First-principles data

When tetragonal Sr2NbZrO6 (P4/mmm, No. 123) (at 15 GPa) is calculated with DFT (PBEsol), the volumetric change is -7.082 %. We ran PBE+D3(BJ) on trigonal NbWS3Te (P3m1, No. 156) and found that its density of states within about 0.2 eV of the Fermi energy is 0.468 states/eV per atom. When rhombohedral HfSi4CGe4 (R3m, No. 160) (at 5 GPa) is calculated with r2SCAN meta-GGA, the density of states within about 0.2 eV of the Fermi energy is 0.439 states/eV per atom. When rhombohedral Mn3Co3Ga2 (R-3m, No. 166) is calculated with MACE-MPA-0 (machine-learned potential), the C44 is 46.37 GPa. When monoclinic Au3In2Sn (C2/m, No. 12) is calculated with DFT (PBE) (remark: doubtful: it relaxed to a cell whose proportions differ from the given one's by over 8%), the density of states within about 0.2 eV of the Fermi energy is 0.354 states/eV per atom. When Co4ZrC4 (P42/nmc) is calculated with DFT (PBE), the magnetic moment per atom is 0.00 μ_B/atom. When hexagonal TiMoN2 (P-6, No. 174) is calculated with PET-OMat-S (machine-learned potential) (remark: without LO-TO splitting), the top zone-centre optical mode is 663 cm⁻¹. We ran DFT (PBE) on orthorhombic AgBiO2 (Pmc21, No. 26) and found that its cell volume per atom is 16.8 A^3/atom. When AsTe (Fm-3m) (-0.5% biaxial strain in the (111) plane) is calculated with DFT (PBE), the cell volume per atom is 26.1 A^3/atom. When hexagonal Na3As (sodium arsenide) (P63/mmc, No. 194) is calculated with SevenNet-0 (machine-learned potential) (remark: without LO-TO splitting), the top zone-centre optical mode is 189 cm⁻¹. When tetragonal Sc2Ag2Sn (P4/mbm, No. 127) is calculated with LDA (VWN), the density of states within about 0.2 eV of the Fermi energy is 0.535 states/eV per atom. When monoclinic ScIn3Ga2As6 (Cm, No. 8) is calculated with DFT (PBEsol), the mean As-site bond distance (CN = 4) is 2.577 angstrom. We ran PET-OMat-S (machine-learned potential) on Ba2SnTiO6 (P4/mmm) and found that its cell volume per atom is 13.9 A^3/atom. We ran DFT (PBE) on triclinic Li4SnO4 (P-1, No. 2) (remark: doubtful) and found that its hole eff. mass (directional harmonic avg.) is 2.117 m_0. When trigonal Ga2NP (P3m1, No. 156) (at 5 GPa) is calculated with WC, the density of states within about 0.2 eV of the Fermi energy is 0.079 states/eV per atom. We ran PBE+D3(BJ) on trigonal ordered WS1.5Se0.5 (P3m1, No. 156) (at 3 GPa) and found that its ε(0) is 12.9.